First-principles data

Q: What does r2SCAN give for MgAl2SnO6 in R3 (+0.5% biaxial strain in the (0001) plane) (remark: without LO-TO splitting)?
A: The highest-frequency Γ mode without LO–TO splitting is 705 cm-1.

Task: estimate the r2SCAN result for Ba2NiLi in R3m.
Answer: average volume per atom 37 Å³ per atom

Q: What does rSCAN give for CsCl-type FeSi?
A: The average volume per atom is 10 Å³ per atom.

Q: What does r2SCAN+D3(BJ) give for KNaZn2As2 in P-3m1?
A: The computed E_gap is 0.9 eV.